Calculated properties

crystal; symmetry; case; theory; remark; formation energy [eV]
MoWV2S8; P3m1; neutral S monovacancy (v_S) (site 6 of 8), 36-atom cell, from the pure elements; PET-OMat-S (machine-learned potential); doubtful: it includes the strain energy of another functional's geometry; 3.01
ZrMg14Ca; P4/mmm; neutral Mg monovacancy (VMg) (site 1 of 5), 32-atom cell, from the pure elements; HSE06; doubtful: it includes the strain energy of another functional's geometry; 1.09
AgKSe; P4/nmm; neutral Ag monovacancy (VAg), 24-atom cell, from the pure elements; PBEsol; -; 0.54
La5GeSe4; I4/m; neutral La monovacancy (VLa) (next to 1 Ge and 5 Se), 30-atom cell, from the pure elements; r2SCAN; -; 2.77
Ga7InP2As6; Cmm2; neutral As monovacancy (VAs) (site 2 of 3), 32-atom cell, from the pure elements; HSE06; doubtful: it includes the strain energy of another functional's geometry; 3.10
Hf3ZrS7Te; Pm; neutral Zr-on-Hf antisite (next to 4 S), 24-atom cell, from the pure elements; PET-OMAD-S (machine-learned potential); doubtful: it includes the strain energy of another functional's geometry; -0.03
Fe4Nb5Si4; I4/m; neutral Fe-on-Si antisite defect (FeSi), 26-atom cell, from the pure elements; PBEsol; doubtful: the cells may be in different spin or electronic states, so their differences needn't come from the stated change; 2.40
Al7CuNiPt3; Amm2; neutral Al monovacancy (VAl) (site 4 of 5), 24-atom cell, from the pure elements; r2SCAN; -; 2.64
Mo3V2; R-3m; neutral Mo monovacancy (v_Mo) (next to 2 Mo and 6 V), 35-atom cell, Mo-rich; PBEsol; -; 4.04
Zn3NaKO4; Cm; neutral O monovacancy (VO) (next to 2 Na and 2 Zn), 27-atom cell, from the pure elements; HSE06; doubtful: it includes the strain energy of another functional's geometry; 4.24
AlGa2InSb4; Amm2; neutral Sb-on-In antisite defect (SbIn), 32-atom cell, from the pure elements; PBEsol; -; 1.49
Si2C (disilicon carbide); I-4m2; neutral Si monovacancy (VSi) (next to 4 C), 54-atom cell, Si-rich; LDA; doubtful: it includes the strain energy of another functional's geometry; 3.54
W3Ti2Hf3C4; P3m1; neutral W-on-Hf antisite defect (WHf) (site 2 of 3), 48-atom cell, from the pure elements; PBEsol; -; 0.26
Sn2Pb4S3Te3; P3m1; neutral Sn monovacancy (VSn) (next to 6 Te), 48-atom cell, from the pure elements; r2SCAN; doubtful; 0.87
NiPS; Pca21; neutral S monovacancy (VS), 24-atom cell, from the pure elements; r2SCAN; -; 1.88
Lu3Y2LaO9; Cm; neutral O monovacancy (VO) (next to 2 La and 2 Lu), 30-atom cell, from the pure elements; PBEsol; -; 6.55
LiGaO2; I-42d; neutral Li vacancy, 32-atom cell, from the pure elements; HSE06; doubtful: it includes the strain energy of another functional's geometry; 5.94
ZnPbTi4N2; P-6m2; neutral Ti vacancy (site 1 of 2), 32-atom cell, from the pure elements; PET-MAD-S 1.6 (machine-learned potential); doubtful: it includes the strain energy of another functional's geometry; 3.30
Sn3In5Au4; Fmm2; neutral Au monovacancy (VAu), 24-atom cell, from the pure elements; SOGGA; -; 1.11
Zn4Cd2MgO7; Cm; neutral O monovacancy (VO) (site 4 of 7), 42-atom cell, from the pure elements; r2SCAN; -; 4.22
AlGa5N2P4; Cm; neutral N monovacancy (VN) (site 1 of 2), 36-atom cell, from the pure elements; PBEsol; -; 2.00
NbCa3N3; Cmcm; neutral Ca monovacancy (VCa) (4-fold site), 28-atom cell, from the pure elements; WC; doubtful: it includes the strain energy of another functional's geometry; 4.17
MnTiO4; Cccm; neutral Ti-on-Mn antisite defect (TiMn), 36-atom cell, from the pure elements; r2SCAN; -; -3.72
Co7Zr4Ge6; Im-3m; neutral Ge monovacancy (VGe), 34-atom cell, from the pure elements; PBEsol; -; 3.18
Cd5MgSTe5; P3m1; neutral Cd-on-Te antisite defect (CdTe) (site 1 of 5), 36-atom cell, from the pure elements; HSE06; doubtful: it includes the strain energy of another functional's geometry; 3.66
ZrHfS2Te2; -; neutral Hf monovacancy (VHf) in a sheet, 36-atom cell, from the pure elements; AM05; doubtful: it includes the strain energy of another functional's geometry; 5.96
TiCo8; I4/mmm; neutral Ti-on-Co antisite (next to 10 Co and 2 Ti), 27-atom cell, Ti-rich; PBEsol; -; -0.66
Al2Pu; Fd-3m; neutral Al monovacancy (VAl), 24-atom cell, Pu-rich; MACE-MPA-0 (machine-learned potential); -; 1.03
La4Ba2Sb3O2; I4/mmm; neutral native O interstitial (O_i), 33-atom cell, from the pure elements; PBEsol; -; -3.76
Zn2ZrSc; P4/mmm; neutral Sc-on-Zn antisite defect (ScZn), 32-atom cell, from the pure elements; PET-OMat-S (machine-learned potential); -; 1.55
Sn3Zn6Ba2; P31m; neutral native Zn interstitial (Zn_i), 33-atom cell, from the pure elements; r2SCAN; -; 0.20
Ba3As2P; P-62m; neutral O interstitial, 36-atom cell, from the pure elements; MS-B86bl; doubtful: it includes the strain energy of another functional's geometry; -3.02